{"formula": "fluorite-type In2Au (311) surface", "case": "11.8 Å film", "xc": "LDA", "remark": "doubtful: it includes the strain energy of another functional's geometry", "surface energy [J/m2]": 0.98}
{"formula": "cubic Pd3V (111) surface", "sg": "No. 221", "case": "4.4 Å film", "xc": "r²SCAN", "surface energy [J/m2]": 1.58}
{"formula": "trigonal ZrHfN (11-20) surface", "sg": "No. 156", "case": "4.8 Å film", "xc": "PBEsol", "surface energy [J/m2]": 2.23}
{"formula": "orthorhombic NiLaGe2 (001) surface", "sg": "No. 63", "case": "4.2 Å film", "xc": "r²SCAN", "surface energy [J/m2]": 1.19}
{"formula": "SrCo2Sb2", "sg": "I4/mmm", "case": "(101) surface, 4.0 Å film", "xc": "MACE-MPA-0 (machine-learned potential)", "surface energy [J/m2]": 0.72}
{"formula": "KZrSe2F", "sg": "P21/m", "case": "(010) surface, 7.7 Å film", "xc": "LDA", "remark": "doubtful: it includes the strain energy of another functional's geometry", "surface energy [J/m2]": 0.57}
{"formula": "orthorhombic AlAgZr (110) surface", "sg": "No. 63", "case": "9.1 Å film", "xc": "r²SCAN", "surface energy [J/m2]": 1.76}
{"formula": "monoclinic yttrium disulfide (010) surface", "sg": "No. 12", "case": "4.3 Å film", "xc": "PET-OMat-S (machine-learned potential)", "surface energy [J/m2]": 0.55}
{"formula": "Ti4Co5Ag", "sg": "P4/mmm", "case": "(110) surface, 8.4 Å film", "xc": "SevenNet-l3i5 (machine-learned potential)", "surface energy [J/m2]": 1.61}
{"formula": "hexagonal Co3Ta2Si (10-10) surface", "sg": "No. 194", "case": "4.2 Å film", "xc": "MACE-MPA-0 (machine-learned potential)", "surface energy [J/m2]": 2.85}
{"formula": "trigonal BiIn2Ni2 (11-20) surface", "sg": "No. 156", "case": "4.4 Å film", "xc": "r²SCAN", "surface energy [J/m2]": 0.68}
{"formula": "CuBiSF2", "sg": "Cmcm", "case": "(100) surface, 3.8 Å film", "xc": "r²SCAN", "surface energy [J/m2]": 0.23}